DFT results

Within DFT (LDA), ZrPd (Cmcm) is found to have a density of states within about 0.2 eV of the Fermi energy of 0.750 states/eV per atom and an average Fermi velocity of 2.897 10⁵ m/s.

LiTeF6 (Fm-3m) (on the lattice of AgTeF6) was studied in r2SCAN-L, where its density of states within about 0.2 eV of the Fermi energy equals 0.541 states/eV per atom.

Within DFT (PBEsol), intermetallic CaAlLaAg (P4mm, no. 99) (on the lattice of CaMgLaAg) (remark: doubtful) is found to have a density of states within about 0.2 eV of the Fermi energy of 0.709 states/eV per atom and an average Fermi velocity of 2.499 10⁵ m/s.

Ag2Al7 (P-31m) was studied in AM05 (remark: doubtful), where its density of states within about 0.2 eV of the Fermi energy equals 0.312 states/eV per atom.

Ti$_6$N (titanium nitride) (P$\bar{3}$1m, no. 162) was studied in DFT (LDA), where its density of states within about 0.2 eV of the Fermi energy equals 0.928 states/eV per atom.

Within DFT (r2SCAN), Zr$_2$GaSb$_3$ (zirconium gallium antimonide) (P$\bar{4}$m2, no. 115) (+1.2% shear strain between [100] and [001]) is found to have a density of states within about 0.2 eV of the Fermi energy of 0.335 states/eV per atom, an energy relative to the unstrained structure of 0.569 meV/atom and a tangential stress of 0.676 GPa.

Within mBEEF, intermetallic MnPt$_4$ (I4/m, no. 87) (remark: not the ground state) is found to have a density of states within about 0.2 eV of the Fermi energy of 1.109 states/eV per atom, a spin polarization near E$_F$ of 7.00 % and a largest single-site spin moment (m$_{max}$) of 4.079 Bohr magnetons.

Within HSE12s, intermetallic Zr$_2$Zn$_3$Ga (Pmm2, no. 25) is found to have a density of states within about 0.2 eV of the Fermi energy of 0.370 states/eV per atom.

Within LAK, intermetallic NiCu$_2$Al (P4/mmm, no. 123) is found to have a density of states within about 0.2 eV of the Fermi energy of 0.446 states/eV per atom and an average Fermi velocity of 5.706 10⁵ m/s.

BaCuSi$_2$ (barium copper silicide) (R$\bar{3}$m, no. 166) was studied in DFT (PBEsol), where its density of states within about 0.2 eV of the Fermi energy equals 0.358 states/eV per atom, its arithmetic mean of the Voigt and Reuss shear moduli equals 35.40 GPa, its VRH Young's modulus equals 91.12 GPa, its C11 equals 127.6 GPa, its C12 equals 55.92 GPa and its C13 equals 42.29 GPa.

Within MS1, intermetallic BaZnCd$_3$ (I4mm, no. 107) is found to have a density of states within about 0.2 eV of the Fermi energy of 0.650 states/eV per atom.

ZrTiAs (I4/mmm) (at 15 GPa) was studied in r2SCAN+SOC, where its density of states within about 0.2 eV of the Fermi energy equals 0.445 states/eV per atom.

Au2Te2Se (C2/m) was studied in DFT (PBEsol), where its density of states within about 0.2 eV of the Fermi energy equals 0.478 states/eV per atom, its arithmetic mean of the Voigt and Reuss shear moduli equals 27.59 GPa, its VRH Young's modulus equals 75.06 GPa, its Voigt-Reuss-Hill Poisson ratio ν$_{VRH}$ equals 0.360, its polycrystalline longitudinal sound velocity equals 3.469 km/s and its v$_t$ (polycrystal) equals 1.620 km/s.

Within DFT (r2SCAN), TiTaWRu3 (P3m1) is found to have a density of states within about 0.2 eV of the Fermi energy of 1.185 states/eV per atom, an orientationally averaged unscreened plasma frequency of 3.616 eV, a free-carrier plasma energy in the ab plane of 3.482 eV, a Drude plasma frequency for light polarized along c of 3.870 eV, an orientation-averaged ρλ product of 10.12 10⁻¹⁶ Ω m² and a basal-plane resistivity scaling figure of merit (ρ$_{0λ}$) of 10.89 10⁻¹⁶ Ω m².

Within BLYP, intermetallic HfCu$_4$Au (F$\bar{4}$3m, no. 216) (on the lattice of HfNi4Au) is found to have a density of states within about 0.2 eV of the Fermi energy of 0.514 states/eV per atom.

YTa2Ni2 (I4/mmm) was studied in DFT (PBEsol), where its density of states within about 0.2 eV of the Fermi energy equals 1.362 states/eV per atom.